Computed values

Task: estimate the r2SCAN meta-GGA result for TlCu3HfSe4 (P-43m) (remark: doubtful: it includes the strain energy of another functional's geometry).
Answer: ΔEf -0.5 eV atom⁻¹

Q: What does PET-MAD-S 1.6+D3(BJ) (machine-learned potential) give for Ba2TiSnO6 (P4mm) (+3% uniaxial strain along [110])?
A: The strain energy Es is 8.792 meV per atom and the uniaxial normal stress (compression negative) is 6.737 GPa.

Task: estimate the HSE06 hybrid DFT result for cubic BTO (-1.2% biaxial strain in the (001) plane).
Answer: calculated electronic band gap 3.0 eV
When unstrained BaTiO3 (Pm-3m) is measured, the band gap is 3.41 eV (thermal gap from high-temperature equilibrium conductivity (above 600 C), conductivity minimum vs PO2).

Task: estimate the SevenNet-0 (machine-learned potential) result for the strontium palladium mercury oxide Sr2PdHgO4 (P4/mmm, #123).
Answer: ΔEf -1.5 eV atom⁻¹

Q: What does HSE06@PBE give for the indium gallium aluminum oxide In2GaAlO6 (Cm, #8)?
A: The calculated lowest direct band-gap energy E_dir is 3.276 eV.

Q: What does PET-OMat-S (machine-learned potential) give for intermetallic PtAgCuAl (Pmmm, #47) (+3.6% uniaxial strain along [001])?
A: The strain energy Es is 6.062 meV per atom and the uniaxial normal stress (compression negative) is 3.545 GPa.

Task: estimate the DFT (PBE) result for the chromium manganese telluride CrMn2Te3 (C2/m, #12).
Answer: magnetic moment per atom 0.1 μ_B/atom

Task: estimate the vdW-DF-C09 result for Pb3ZrTi2O9 (Pmm2).
Answer: V/N 13 Å3/atom

Q: What does rev-vdW-DF2 give for the lead zinc sulfide PbZnS2 (P3m1, #156)?
A: The hole eff. mass (directional harmonic avg.) is 0.525 mₑ.

Q: What does DFT (PBE) give for KLiTaNbO6 (R3, #146)?
A: The V/N is 13 Å3/atom.

Task: estimate the MACE-MPA-0 (machine-learned potential) result for the indium gallium aluminum oxide InGaAl2O6 (R3, #146).
Answer: lowest zone-center optical phonon frequency (negative if imaginary) 149.5 1/cm

Q: What does DFT (PBE) give for the iridium palladium silicide IrPd3Si4 (Pm, #6)?
A: The V/N is 15 Å3/atom.